DFT results

r2SCAN predicts that a Ni dopant on an In site (Ni_In) in InAs (neutral defect with 3 unpaired electrons) (remark: the host's gap nearly or wholly closes in this functional) has a harmonic nickel–arsenic stretch constant for the 4 closest arsenic atoms of 4.3 eV/Å².